DFT results

rhombohedral ScZr4Se8 in R-3m, neutral missing zirconium atom (v_{Zr}) (site 1 of 2), calculated in a cell of 26 atoms by DFT-HSE06 → electronic density of states near the Fermi level (within about 0.4 eV) 0.170 states/eV per atom
hexagonal CaHgO2 in P63/mmc by MACE-MPA-0 (machine-learned potential) → C44 2.96 GPa, ν (Hill average) 0.388
monoclinic Sb2AsTe2 in C2/m by r2SCAN+D3(BJ) → calculated density 6.274 g/cm³, mean nearest-neighbour distance 2.722 Å, a-axis lattice constant 11.81 Å, unit-cell parameter b 4.173 Å, lattice constant c 13.57 Å, conventional-cell β 114.7 deg
rhombohedral ordered Rb2Se0.5Te0.5 (11-20) surface in R-3m, 11.6-Å-thick slab by DFT-HSE06 → surface formation energy 0.19 J/m2
AuNi3Sn3 in Cm, (010) surface, 6.0 Å film by r2SCAN+rVV10 → electronic density of states near the Fermi level (within about 0.2 eV) 0.630 states/eV per atom
triclinic In3BAs2Sb2 in P1, indium-site iron (Fe_{In}) (site 1 of 3), on 1 of 12 sublattice sites by DFT-HSE06 (remark: doubtful: it includes the strain energy of another functional's geometry) → energy of substitution 0.67 eV
SrCu in P63/mmc, Zn substituting for Cu (site 2 of 2), 1 in 16 by AM05 (remark: doubtful) → electronic density of states near the Fermi level (within about 0.4 eV) 0.628 states/eV per atom
RbK5As2 in P3m1, (11-20) surface, 8.7 Å film by DFT (LDA) (remark: doubtful) → workfunction 2.42 eV
cubic Mo3Ni in Pm-3n, neutral missing nickel atom (v_{Ni}), 32-site supercell, μ_Mo at the Mo-rich limit by DFT-HSE06 (remark: doubtful: it includes the strain energy of another functional's geometry) → E_form 3.50 eV
Ca2N2S in C2/c, (010) surface, 3.9 Å film by DFT-HSE06 → computed direct gap E_g,dir 1.035 eV
CdHg6Te7 in Cm, Br substituting for Te (site 6 of 7), 1 in 21 by optB88-vdW → computed E_gap (HOMO-LUMO) 0.000 eV
monoclinic La3Ni4Si2 (010) surface in C2/m, 8.0-Å-thick slab by DFT-PBEsol → electronic density of states near the Fermi level (within about 0.2 eV) 0.871 states/eV per atom